Compound  Space group  Case  Functional  Result
TlAlF4  C2/c  -  r2SCAN  phononic thermal conductivity κph parallel to the crystallographic a axis at room temperature from the BTE at the r2SCAN level 0.96 W/m·K; lattice thermal cond. κ_latt ∥ b (T = 300 K, r2SCAN, Boltzmann eq.) 3.24 W/m·K; phonon thermal conductivity along the c axis at room temperature from r2SCAN Boltzmann transport calculations 3.49 W/m·K; thermal-conductivity-weighted median phonon mean free path at room temperature from r2SCAN BTE calculations 2.1 nm; r2SCAN-BTE orientationally averaged lattice thermal conductivity at room temperature in the isotopically pure limit 2.44 W/m·K; relative weight of four-phonon processes in the scattering of heat-conducting phonons at room temperature (r2SCAN Boltzmann transport) 21.1 %
Y₂ON  R-3m, No. 166  -  r2SCAN  633 nm reflectivity contrast between light polarizations 15 points; mean interband contribution to Im ε between 800 and 2500 nm 3.3; ⟨σ_abs⟩/V over the 700–1350 nm band for a small sphere in H₂O 4.7 μm² per μm³; ⟨σ_abs⟩/V over the 400–700 nm band for a small sphere in H₂O 56.7 μm² per μm³
Ti3ZnN  Cmcm  -  anisotropic Eliashberg theory in r²SCAN  anisotropic Eliashberg Tc (r2SCAN, with any spin-orbit correction) 0.4 K
TaNb12Al3  Pmmm  (112) surface  r2SCAN  surface energy 2.4 J m⁻²